Within DFT-HSE06, sodium calcium manganese chloride (NaCa2MnCl8) (space group P2/m) is found to have a theoretical E_gap of 2.14 eV.

Within DFT-HSE06, yttrium chromium oxide (Y2CrO5) (space group Pnma) is found to have a theoretical E_gap of 2.94 eV.

Within DFT-HSE06, MgNiGe (space group Pnma) is found to have a theoretical E_gap of 0.00 eV.

Within DFT-HSE06, CoPTe (space group Pmn2_1) is found to have a theoretical E_gap of 0.11 eV.

bismuth scandium molybdenum oxide (BiScMoO6) (space group P-31c) was studied in DFT-HSE06, where its theoretical E_gap equals 1.68 eV.

Within DFT-HSE06, indium titanium fluoride (In2TiF8) (space group C2/m) is found to have a theoretical E_gap of 2.96 eV.

Within DFT-HSE06, Ba4As2ICl (space group P2/m) is found to have a theoretical E_gap of 1.66 eV.

Within DFT-HSE06, palladium gallium arsenide (Pd6GaAs) (space group P4/mmm) is found to have a theoretical E_gap of 0.00 eV.